Computed values

[HSE06 ΔSCF on r2SCAN geometries] AlN, defect pair of a C atom occupying a N lattice site and a Li atom occupying an Al lattice site, charge -1, atom: Li with 3 N at 1.94 to 1.95 Å and 1 C at 2.49 Å, part of the defect (remark: such values missed their lab check, which had only other elements): ΔEB(Li 1s) relative to Li_Al (q = -2) = 1.03 eV
[r2SCAN] amorphous InGaO_x (In/Ga = 1/2), O atom (of a hydroxyl; neighbours Ga at 1.87 Å (which has 4 O), Ga at 2.20 Å (5 O), Ga at 2.31 Å (5 O); H at 1.008 Å; 1.01 Å from the defect) at interstitial H (charge +1; as a hydroxyl; nearest metals Ga at 2.2 Å, Ga at 2.4 Å, Ga at 2.7 Å, Ga at 2.7 Å and Ga at 2.8 Å) (remark: not checked against measurements; a learned potential made the glass; includes a lasting rearrangement of the glass; without the cell's charged background, about 0.2 eV higher per unit of positive charge; with the core hole its sign may differ): initial-state ΔBE(O 1s) vs. the O mean in the defect-free film = 0.61 eV, initial-state chemical shift of the O 1s XPS binding energy from the same atom's defect-free value = 0.45 eV
[r2SCAN+rVV10 on rev-vdW-DF2 geometries] H/Si(110) (1 ML, on-top sites), ordered monolayer of the alkene C20H40 (Si-H* + R-CH=CH2 → Si-CH2CH2R*, R = octadecyl), areal density 3.19 nm⁻², 2-molecule supercell (remark: this kind of calculation missed its lab check; such changes were mostly too negative): work function change upon coating (vacuum level shift, no band bending) = -0.55 eV
[r2SCAN] an O vacancy with added N near the interface of Al2O3 on As-terminated In0.5Ga0.5As(001), 1.0 Å into the amorphous Al2O3 from interface 1, the upper As-terminated (001) face of In0.5Ga0.5As against Al2O3 (remark: one site in one model; includes a wider rearrangement of the stack; not checked against measurements): energy gain on capture of a free N atom (positive if bound) without change of the charge state 0 = 5.39 eV, energy released on binding a free N atom when EF lies at the top of the In0.5Ga0.5As valence band = 5.97 eV, binding energy with respect to free atomic nitrogen for a mid-gap Fermi level in In0.5Ga0.5As (positive means favourable) = 6.06 eV, binding energy relative to an isolated N atom with the Fermi level at the conduction band minimum of In0.5Ga0.5As (positive = bound) = 6.16 eV
[binary-encounter-Bethe (BEB) theory on G0W0 levels//ωB97X-D3(BJ)] gaseous SnH2(NH2), name: amidodihydridotin (remark: not checked against measurements): electron-impact total ionization cross section (TICS) at 50 eV = 8.11 Å², electron-impact total ionization cross section (TICS) at 70 eV = 8.15 Å², electron-impact total ionization cross section (TICS) at 100 eV = 7.60 Å², electron-impact total ionization cross section (TICS) at 200 eV = 5.69 Å², electron-impact total ionization cross section (TICS) at 500 eV = 3.20 Å², electron-impact total ionization cross section (TICS) at 1000 eV = 1.90 Å²
[RPBE on r2SCAN geometries] TaN (space group P-6m2), Li solute, rich limits from the elemental reference phases or the onset of spontaneous vacancy formation, neglecting secondary compound phases (remark: the same calculation in r2SCAN missed its lab check; a structure wasn't relaxed in its final electronic state; this route is in doubt): activation energy for Ta-vacancy-mediated diffusion at equilibrium under Ta-rich conditions, referenced to the most stable site = 4.96 eV, activation energy for Ta-vacancy-mediated diffusion at equilibrium under N-rich conditions, referenced to the most stable site = 3.07 eV
[PBEsol] Pca2₁ ZrO2 with Ga on 9.38% and V on 9.38% of the cation sites, 0 GPa, Zr26Ga3V3O64 quasirandom supercell, single configuration (remark: not checked against measurements; the polar phase is strongly distorted): a = 5.285 angstrom, b-axis lattice constant = 5.004 angstrom, c = 5.042 angstrom
[a mean-field microkinetic model on r2SCAN+rVV10//rev-vdW-DF2 (worse than guessing on published processes)] thermal ALD of Pt on Pt(111) from Pt(CH3)3Cp, then HI, then H2, doses: 10 Pa for 2 s then 100 Pa for 10 s then 100 Pa for 10 s, with 5 s purges (remark: this model missed its lab check; the precursor already loosens a ligand as it lands; the model has no sink for the precursor's carbon, so any that stays limits growth; self-limited growth): net GPC (Pt, 300 °C) = 0.72 atoms/nm², net GPC (Pt, 400 °C) = 2.2 atoms/nm²
[LAK ΔSCF on r2SCAN geometries] amorphous multicomponent oxide with In, Ga and Zn cations in a mole ratio of 1:3:6, O atom (neighbours Ga at 1.80 Å (which has 4 O), Zn at 1.94 Å (4 O), Zn at 1.99 Å (4 O)), no defects, quench #7 (remark: not checked against measurements; a learned potential made the glass): O 1s core-level shift (CLS) from the mean O binding energy in the pristine film = -0.38 eV
[r2SCAN] interstitial H in amorphous In-Al oxide (In:Al = 2:1) (remark: a learned potential made the glass; not checked against measurements; in r2SCAN it would probably ionise first at some sites): σ(Ea,min) over sites for a single metal-to-metal H hop, q = -1 = 0.35 eV
[harmonic transition-state theory on r2SCAN+rVV10//rev-vdW-DF2] the reaction H2* → 2 H* on Ru(0001) precovered with 11.8 F per nm², 1.02 nm² cell (remark: the same calculation in rev-vdW-DF2 missed its lab check on clean surfaces' barriers): log10(kf/s⁻¹) at 200 °C = 6.9, log10(kf/s⁻¹) at 300 °C = 7.4, log10(kf/s⁻¹) at 400 °C = 7.8, log10 of the reverse rate coefficient in s⁻¹ per surface site at 300 °C, for unit coverages of the reacting species = 11.6, log10 of the reactive uptake coefficient at 300 °C, excluding site blocking by the layer = -4.6
[r2SCAN+rVV10 on rev-vdW-DF2 geometries] wurtzite ZnO, clean (10-10) surface, ordered monolayer of the carboxylic acid C3H6O2 (R-COOH → RCOO* + H*, R = ethyl, H* on a surface anion) (remark: this kind of calculation missed its lab check): most favourable monolayer density in terms of energy per molecule (of 2.98, 3.98 and 4.47) = 2.98 molecules/nm²
[r2SCAN] HfSiO4 (space group I4_1/amd), Br atom occupying an O lattice site: number of unpaired electrons in the +1 charge state = 0.0, number of unpaired electrons in the 0 charge state = 1, number of unpaired electrons in the -1 charge state = 0.0
[a mean-field microkinetic model on rev-vdW-DF2 (worse than guessing on published processes)] thermal ALD of Mo5Si3 on Si-terminated Mo5Si3(110) from MoH2Cp2, then Si3H8, doses: 10 Pa for 2 s then 100 Pa for 10 s, with 5 s purges (remark: this model missed its lab check; the model has no sink for the precursor's carbon, so any that stays limits growth; no growth of Mo5Si3, with solid SiC favoured; that may be false, as this functional puts deposition too far uphill): net GPC (Mo, 400 °C) = 0.00 atoms/nm², net GPC (Si, 400 °C) = 0.00 atoms/nm²
[LDA on r2SCAN+rVV10 geometries] a free-standing (101) film of 6 cation layers cut from tetragonal (P42/nmc) Hf0.5Zr0.5O2, indexed on a 3.6 × 3.6 × 5.2 Å cell, Hf and Zr in alternate planes, bare, doped with 1 Ce for Hf per 45 Å² cell, dopants in the second cation layer (remark: not checked against measurements): ΔE_sol per Ce, C1 CeO2 → m-HfO2 = 0.267 eV per Ce, change in vacuum-level discontinuity on dopant incorporation (surface near the dopants minus remote surface) = -0.04 eV
[r2SCAN ΔSCF on r2SCAN+rVV10 geometries] hydroxylated monoclinic ZrO2(-111) surface (4.5 bridging OH/nm²), C atom (bonded to 3 F and C) of intact adsorbed CF3COOH, adsorbed at an areal density of 0.75/nm² (remark: its lab check passed, but had no case like this; at best metastable, as a reacted form is lower; a bond of the surface opens): BE(C 1s) relative to E_vac of the surface prior to adsorption (single-line experimental calibration) = 296.78 eV